Calculated properties

1. hydroxyl-covered monoclinic ZrO2(-111) with a bridging OH density of 4.5 × 10¹⁴ cm⁻², O atom (in C5H7O2; bonded to C, and to 2 Zr of the surface) of reacted acetylacetone (enol) (split into C5H7O2 (on Zr) and H (on O)), coverage = 0.75/nm2: r2SCAN+rVV10 (remark: other products may be lower) internuclear distance of the oxygen-carbon bond 1.28 Å, length of the shortest bond from oxygen to surface zirconium 2.24 Å, d_max(O–Zr) to the surface 2.71 Å, height h above the top non-H atom of the adsorbate-free slab 0.1 Å
2. amorphous InGaZnO4, Ga atom (neighbours O at 1.81, 1.81 and 1.84 Å; nearest metal Ga at 2.99 Å; 1.78 Å from the defect) at an O vacancy (charge +1; the missing O was bonded to 2 Ga and 1 Zn; nearest metals Ga at 1.7 Å, Ga at 1.8 Å, Zn at 2.0 Å, In at 3.7 Å and Zn at 3.8 Å): r2SCAN (remark: not checked against measurements; a learned potential made the glass; this method's Ga and In couplings were 30 to 70% too small in two measured radicals; the isotropic part lacks core polarization; this form is never the stable one in HSE06) Ga-69 isotropic HFCC 760 MHz, principal hyperfine parameter Aii(⁶⁹Ga), smallest by absolute value 721 MHz, intermediate-magnitude principal value of the ⁶⁹Ga hyperfine tensor 723 MHz, ⁶⁹Ga hyperfine principal value (largest in magnitude) 837 MHz
3. tetragonal-phase (P4mm) PbTiO3(001) with SrO-terminated SrRuO3(001) top and bottom contacts shorted together, 21 cation planes thick, ending in TiO2, cubic perovskite SrRuO3 strained to fit the film, abrupt single-domain model, at the interface that the polarization points toward: r2SCAN+rVV10 (remark: not checked against measurements) density of atomic contacts across the interface between film-side Ti and electrode-side Sr 26.6 per nm², shortest Ti(film)–Sr(electrode) distance 3.42 Å, interatomic distance averaged over Ti(film)···Sr(electrode) contacts 3.42 Å, density of atomic contacts across the interface between film-side Pb and electrode-side Sr 6.6 per nm², shortest Pb(film)–Sr(electrode) distance 3.98 Å, interatomic distance averaged over Pb(film)···Sr(electrode) contacts 3.98 Å
4. O2 adsorbed on fluorinated rutile SnO2(110), with 4.7 terminal F and 4.7 bridging F per nm², coverage 0.78 per nm², intact: r2SCAN+rVV10 (remark: the gap nearly closes, so it's sensitive to the cell and method) minimum nonbonded O(ads)···Sn(surf) distance 3.67 Å, largest-magnitude change in O-O bond length on adsorption (signed) -0.004 Å